Simulation summary

GeHfO3 (space group R3m); HSE06+BSE; n(589 nm) with excitonic effects: 2.313